We ran vdW-DF2 on Sc₆In₃PN₂ (No. 12) and found that its density of states within about 0.4 eV of the Fermi level is 0.482 states/eV per atom.
When Y₂La₄Pd₃Pt₃ (No. 139) is calculated with HSEsol, the density of states within about 0.4 eV of the Fermi level is 0.597 states/eV per atom.
We ran vdW-DF-C09 on V₂MoRuN₂ (No. 5) and found that its density of states within about 0.4 eV of the Fermi level is 0.660 states/eV per atom.
When TiZr₃SSe₇ (No. 156) (-0.5% (0001) biaxial strain) is calculated with DFT (LDA), the density of states within about 0.4 eV of the Fermi level is 0.236 states/eV per atom, the energy relative to the unstrained cell is 0.478 meV/atom and the mean in-plane stress, positive in tension is -0.691 GPa.
When Sr₂Pt₂Ga (No. 12) is calculated with BEEF-vdW, the density of states within about 0.4 eV of the Fermi level is 0.471 states/eV per atom.
When ZrTiV₂O₈ (No. 1) is calculated with PBEsol+SOC, the density of states within about 0.4 eV of the Fermi level is 0.376 states/eV per atom, the largest spin moment on one atom is 1.018 μB and the largest orbital moment on one atom, in size is 0.036 μB.
We ran WC on antiperovskite Sc₃AlC (remark: doubtful: the average over energy may be far from the value at the Fermi level itself, and can even change the other way) and found that its density of states within about 0.4 eV of the Fermi level is 0.448 states/eV per atom.
We ran revTPSS on CrMoRu (Imma) and found that its density of states within about 0.4 eV of the Fermi level is 0.789 states/eV per atom.
We ran DFT-HSE06 on YMnFeGe₂ (No. 119) and found that its density of states within about 0.4 eV of the Fermi level is 0.254 states/eV per atom, its spin polarisation near the Fermi level is -31.75 % and its largest spin moment on one atom is 4.033 μB.
When rock-salt LaS (Fm-3m) is calculated with r²SCAN+SOC, the density of states within about 0.4 eV of the Fermi level is 0.527 states/eV per atom.
We ran DFT-r2SCAN on TaSi₂C₃ (No. 186) and found that its density of states within about 0.4 eV of the Fermi level is 0.263 states/eV per atom.
When AlPt (No. 51) is calculated with PBEsol+SOC, the density of states within about 0.4 eV of the Fermi level is 0.325 states/eV per atom.
We ran DFT-PBEsol on Sc₂AlGa (No. 38) and found that its density of states within about 0.4 eV of the Fermi level is 0.933 states/eV per atom and its highest zone-centre vibration of the computed cell is 329.8 cm⁻¹.
When MgInGa₄S₈ (No. 216) (uniaxial strain ε = -2% along [111]) is calculated with DFT-PBEsol, the density of states within about 0.4 eV of the Fermi level is 0.179 states/eV per atom, the energy relative to the unstrained cell is 2.150 meV/atom and the uniaxial stress, positive in tension is -1.733 GPa.
When Al₄Nb₇Mo (No. 139) is calculated with DFT-PBEsol, the density of states within about 0.4 eV of the Fermi level is 0.797 states/eV per atom.
We ran AM05+SOC on TaMoIr₁₀ (No. 12) and found that its density of states within about 0.4 eV of the Fermi level is 0.694 states/eV per atom.
We ran WC on AuPbBi (No. 216) (remark: doubtful) and found that its density of states within about 0.4 eV of the Fermi level is 0.394 states/eV per atom.
When In4NAs3 (Pmm2) is calculated with DFT-r2SCAN, the density of states within about 0.4 eV of the Fermi level is 0.047 states/eV per atom and the highest zone-centre vibration of the computed cell is 479.5 cm⁻¹.
We ran DFT-r2SCAN on TaNb3V4Al4 (Pmm2) (+1% biaxial strain in the (001) plane) and found that its density of states within about 0.4 eV of the Fermi level is 0.827 states/eV per atom, its energy relative to the unstrained cell is 2.963 meV/atom and its mean in-plane stress, positive in tension is 2.977 GPa.
We ran DFT-r2SCAN on Ti5HfCN5 (P3m1) and found that its density of states within about 0.4 eV of the Fermi level is 0.360 states/eV per atom.
We ran WC on Ag₂Cu₂BiSb (No. 115) and found that its density of states within about 0.4 eV of the Fermi level is 0.366 states/eV per atom.
When Ti₃RuAl₂ (No. 123) is calculated with DFT-r2SCAN, the density of states within about 0.4 eV of the Fermi level is 0.816 states/eV per atom and the highest zone-centre vibration of the computed cell is 344.0 cm⁻¹.
We ran optB86b-vdW on In₃N₂ (No. 12) and found that its density of states within about 0.4 eV of the Fermi level is 0.168 states/eV per atom.
When W₂Mo₂Si₅Ge₃ (No. 107) is calculated with DFT-r2SCAN, the density of states within about 0.4 eV of the Fermi level is 0.131 states/eV per atom, the highest zone-centre vibration of the computed cell is 413.6 cm⁻¹ and the energy of mixing from WMoGe4 and WMoSi4 in the P4/mmm structure is 23.18 meV/atom.